First-principles data

W solute in cubic AlOs (space group Pm3̄m) (rich limits from the elemental reference phases or the onset of spontaneous vacancy formation, neglecting secondary compound phases) was studied in DFT (r2SCAN) (remark: this method missed its lab check), where its Q (V_Al mechanism, equilibrium, Os-rich, from the most stable site) equals 7.94 eV and its equilibrium activation energy for diffusion by the Al vacancy mechanism, relative to its most stable site (Al-rich limit) equals 8.82 eV.
Within DFT (r2SCAN), dissolved Sn in RhAl (space group Pm-3m) (rich limits set by the pure elements or spontaneous vacancies, ignoring other compounds) (remark: this method missed its lab check) is found to have a Q (V_Al mechanism, equilibrium, Rh-rich, from the most stable site) of 1.93 eV and an equilibrium activation energy for diffusion by the Al vacancy mechanism, relative to its most stable site (Al-rich limit) of 3.71 eV.